Crystal & Case & Theory & Remark & Result \\
\hline
the aqueous cleavage of the Si-H bond of Si(SiH3)3-H (a cluster model of silicon) by water & 1 further explicit water, in pure water, direct path with no adduct & PBE0-D3(BJ)/SMD//B3LYP-D4 & this method missed its lab check; the change with temperature is unreliable & log10 of the Eyring rate constant per bond (s⁻¹) in pure water at 80 °C -12.5; log10 of the Eyring rate constant per bond (s⁻¹) in pure water at 160 °C -9.1 \\
aqueous cleavage of the Si-Si bond of SiF3-SiH2PH2 (a cluster model of phosphorus-doped silicon) by HF & extra explicit waters: 3, etchant: 1 M, mechanism: associative & ωB97M-V/C-PCM//B3LYP-D4 & this method missed its lab check; the change with temperature is unreliable & log₁₀(k_TST/s⁻¹) per bond (80 °C, [etchant] = 1 M) -7.2 \\
aqueous oxidation of the Si-B bond of SiH2(OH)-BH3⁻ (a cluster model of boron-doped silicon) by H2O2 with HF & one-step oxidation mechanism, with 3 additional explicit waters, etchant as a preformed complex at 1 M & ωB97M-V/C-PCM//B3LYP-D4 & this method missed its lab check; the change with temperature is unreliable; another of the molecules may react from a side branch more easily; B3LYP-D4 and ωB97M-V disagree, so the saddle may be misplaced; probably too high, as this functional overestimates saddles with a long O-O bond & log10(k_Eyring/s⁻¹) per bond at 80 °C with 1 mol/L pre-associated etchant -6.9 \\
aqueous Sn(OH)F2-OSn(OH)3 + HF2⁻ reaction (Sn–O cleavage, SnO2 cluster model) & 3 additional explicit water molecules, 1 M etchant, pathway in which the metal first binds the incoming group & ωB97M-V/C-PCM//B3LYP-D4 & this method missed its lab check; the change with temperature is unreliable; the metal has fewer neighbors than in many solids, so may react far more easily than its film; the metal may hold too few waters; ωB97M-V's barriers on metals are below measured ones; forms with a further bridge, which can be much lower, were left out & log₁₀(k_TST/s⁻¹) per bond (80 °C, [etchant] = 1 M) 1.2 \\
aqueous cleavage of the Si-O bond of SiF3-OAl(OH)3⁻ (a cluster model of a silicate of Al) by F⁻ & extra explicit waters: 3, etchant: 1 M, mechanism: associative & LC-ωPBE-D3(BJ)/SMD//B3LYP-D4 & this method missed its lab check; the change with temperature is unreliable; continuum solvation is poor at so high a charge; the metal has fewer neighbors than in many solids, so may react far more easily than its film; the metal may hold too few waters; forms with a further bridge, which can be much lower, were left out & log₁₀(k_TST/s⁻¹) per bond (80 °C, [etchant] = 1 M) 3.4 \\
aqueous cleavage of the Si-C bond of Si(OH)2-CH2 in the ring Si(OH)2CH2(SiH2CH2) (a cluster model of SiC or SiCO) by OH⁻ & extra explicit waters: 3, etchant: 1 M, mechanism: associative & LC-ωPBE-D3(BJ)/SMD//B3LYP-D4 & this method missed its lab check; the change with temperature is unreliable & log₁₀(k_TST/s⁻¹) per bond (80 °C, [etchant] = 1 M) 2.8 \\
aqueous InF2(H2O)-NHIn(OH)2(H2O) + OH⁻ reaction (In–N cleavage, InN cluster model) & 3 more waters included explicitly, 1 mol dm⁻³ etchant, proceeds by hydrolysis & PBE0-D3(BJ)/SMD//B3LYP-D4 & this method missed its lab check; the change with temperature is unreliable; the metal has fewer neighbors than in many solids, so may react far more easily than its film; the metal may hold too few waters; ωB97M-V's barriers on metals are below measured ones; forms with a further bridge, which can be much lower, were left out & log₁₀(k_TST/s⁻¹) per bond (80 °C, [etchant] = 1 M) 3.4 \\
Sc(OH)F(H2O)–OSc(OH)2(H2O) + H3O⁺(aq) (Sc–O acid hydrolysis, Sc2O3 cluster model) & 3 more waters included explicitly, 1 mol dm⁻³ etchant, proceeds by hydrolysis & r2SCAN-D4/SMD//B3LYP-D4 & this method missed its lab check; the change with temperature is unreliable; the metal has fewer neighbors than in many solids, so may react far more easily than its film; the metal may hold too few waters; ωB97M-V's barriers on metals are below measured ones; forms with a further bridge, which can be much lower, were left out & log₁₀(k_TST/s⁻¹) per bond (80 °C, [etchant] = 1 M) 6.8; log₁₀(k_TST/s⁻¹) per bond (160 °C, [etchant] = 1 M) 7.8 \\